Computed values

DFT (r2SCAN) predicts that amorphous Ru46W28N26 with one Ru atom replaced by Nb (average over sites) (remark: not checked against measurements; a learned potential made the glass; only 2 sites gave a value; sites were chosen for an easy hop of the host's atom) has a migration barrier into a neighboring Ru vacancy of 0.60 eV.